First-principles data

Compound; Space group; Functional; Result
Na2PuZr2Se6; #12; r2SCAN+rVV10; formation energy -1.62 eV per atom
NiCo3Se8; #12; r2SCAN+rVV10; "plasma frequency 3.74 eV; rms Fermi velocity 4.11 ×10⁵ m/s; resistivity times mean free path 16.3 ×10⁻¹⁶ Ω m²; lowest plasma frequency 2.81 eV; highest plasma frequency 4.16 eV; resistivity times mean free path along best axis 13.4 ×10⁻¹⁶ Ω m²"